Simulation summary

T-phase (P42/nmc) Hf₀.₅Zr₀.₅O₂ (001) film with 8 layers of metal ions and vacuum on both sides, indexed using lattice parameters 3.6, 3.6 and 5.2 Å, alternating planes of hafnium and zirconium, uptake of 2 H₂O per 26 Å² cell on each face
functional: r²SCAN+rVV10
remark: not checked against measurements; it may have no barrier to the lower form; sensitive to the arrangement of H; only metastable
bond length averaged over cation layer 1 counting inward from the surface with the higher vacuum level E_vac: 2.186 Å
bond length averaged over cation layer 2 counting inward from the surface with the higher vacuum level E_vac: 2.142 Å
bond length averaged over cation layer 3 counting inward from the surface with the higher vacuum level E_vac: 2.171 Å
bond length averaged over cation layer 4 counting inward from the surface with the higher vacuum level E_vac: 2.160 Å
bond length averaged over cation layer 5 counting inward from the surface with the higher vacuum level E_vac: 2.156 Å
bond length averaged over cation layer 6 counting inward from the surface with the higher vacuum level E_vac: 2.152 Å